Computed values

formula, space group, case, experimental value, theory, remark, result
Ga3SbN4, P3m1, -, -, PBE, -, DOS at the Fermi level 0.381 states/eV per atom
fluorite-type GeO2, -, -, -, PBEsol, -, DOS at the Fermi level 0.031 states/eV per atom; structural energy difference relative to the P3221 form 582.5 meV per atom
Ba2TiNbO6, P4/mmm, +1% uniaxial strain along [100], -, vdW-DF-cx, -, DOS at the Fermi level 0.203 states/eV per atom; E_strain 1.185 meV per atom; stress along the uniaxial loading direction (positive for tension) 2.819 GPa
Bi2Te3-type In2Te3, -, -, -, revPBE, -, DOS at the Fermi level 0.234 states/eV per atom
CuTa2P3F3, Cm, -, -, PBE+D3(BJ), doubtful, DOS at the Fermi level 0.341 states/eV per atom
GaInN2, P4/mmm, on the lattice of ScInN2, -, PBEsol, -, DOS at the Fermi level 0.181 states/eV per atom; mean Fermi velocity ⟨vF⟩ 2.786 10⁵ m/s; G_Hill 88.37 GPa; aggregate Young's modulus Y (VRH) 218.9 GPa; elastic tensor component C11 298.0 GPa; elastic tensor component C12 25.70 GPa
awaruite (FeNi3), -, +1% uniaxial strain along [001], "unstrained FeNi3 (Cu3Au type, Pm-3m): ordered moment 2.99 μB (for Fe, ordered state)", WC, -, DOS at the Fermi level 0.759 states/eV per atom; DOS spin polarization near EF -60.67 %; maximum spin magnetic moment on a single atom 2.845 μB
HfTa3C4, Pmmm, -, -, optB88-vdW, "doubtful: the k-mesh, or the interpolation on it, may be too coarse", DOS at the Fermi level 0.336 states/eV per atom
PtNi3Al4, P4/mmm, "+2.4% biaxial strain in the (001) plane, other dimensions held", -, PBE, -, DOS at the Fermi level 0.425 states/eV per atom; E_strain 14.25 meV per atom; average in-plane stress (tensile positive) 7.048 GPa
ThCr2Si2-type BaCo2As2, -, -, -, PBE, -, DOS at the Fermi level 0.708 states/eV per atom; DOS spin polarization near EF 25.99 %; maximum spin magnetic moment on a single atom 0.481 μB
Pr2NiTiO6, Fm-3m, -, -, r2SCAN, -, DOS at the Fermi level 2.018 states/eV per atom; DOS spin polarization near EF 100 %; maximum spin magnetic moment on a single atom 2.038 μB
HfZrN, Cmmm, at 8 GPa, -, rev-vdW-DF2, -, DOS at the Fermi level 0.472 states/eV per atom
NaAu2, Fd-3m, -0.5% biaxial strain in the (001) plane, -, PBE, -, DOS at the Fermi level 0.237 states/eV per atom; E_strain 0.273 meV per atom; average in-plane stress (tensile positive) -0.439 GPa
rock-salt CdTe, Fm-3m, -, "CdTe (F-43m): shear modulus 13.9 GPa (polycrystal), Young's modulus 36.5 GPa", r2SCAN, -, DOS at the Fermi level 0.402 states/eV per atom; mean Fermi velocity ⟨vF⟩ 4.657 10⁵ m/s; G_Hill 23.69 GPa; aggregate Young's modulus Y (VRH) 62.07 GPa; elastic tensor component C11 93.39 GPa; elastic tensor component C12 35.01 GPa
ZrCo2, Fd-3m, -, -, PBEsol, -, DOS at the Fermi level 1.274 states/eV per atom
Mg3Al4, C2/m, +1% biaxial strain in the (001) plane, -, LDA, -, DOS at the Fermi level 0.390 states/eV per atom; E_strain 1.225 meV per atom; average in-plane stress (tensile positive) 0.920 GPa
AuCuSn2, Imm2, -, -, LDA, -, DOS at the Fermi level 0.287 states/eV per atom
PtBi4, P4/nbm, +5.4% shear strain between [110] and [001], -, WC, doubtful, DOS at the Fermi level 0.466 states/eV per atom
GaS, F-43m, -, -, PBE+D3(BJ), -, DOS at the Fermi level 0.841 states/eV per atom; mean Fermi velocity ⟨vF⟩ 3.600 10⁵ m/s; structural energy difference relative to the R-3m form 463.5 meV per atom
MgScAgTl, F-43m, -, -, PBEsol, -, DOS at the Fermi level 0.381 states/eV per atom; mean Fermi velocity ⟨vF⟩ 6.855 10⁵ m/s
GeSb, P6_3/mmc, -, -, PBE, -, DOS at the Fermi level 0.440 states/eV per atom; mean Fermi velocity ⟨vF⟩ 8.384 10⁵ m/s
Hg2TeS, R-3m, -, -, revPBE, -, DOS at the Fermi level 0.544 states/eV per atom
CrFeZnAl, P4mm, -, -, SCAN, -, DOS at the Fermi level 0.292 states/eV per atom; mean Fermi velocity ⟨vF⟩ 3.761 10⁵ m/s; DOS spin polarization near EF -1.48 %; maximum spin magnetic moment on a single atom 2.897 μB
Ni2GeSi, P21/m, at 8 GPa, -, PBE, -, DOS at the Fermi level 0.247 states/eV per atom